{"formula": "Co2HfGa", "sg": "P4/mmm, No. 123", "xc": "r2SCAN-L", "electronic DOS in a window of about ±0.2 eV centered on the Fermi energy [states/eV per atom]": 0.685, "average Fermi velocity [10⁵ m/s]": 2.929}
{"formula": "VTiCN", "sg": "R3m, No. 160", "case": "at 7.5 GPa", "xc": "DFT (r2SCAN)", "electronic DOS in a window of about ±0.2 eV centered on the Fermi energy [states/eV per atom]": 0.397, "average Fermi velocity [10⁵ m/s]": 4.501}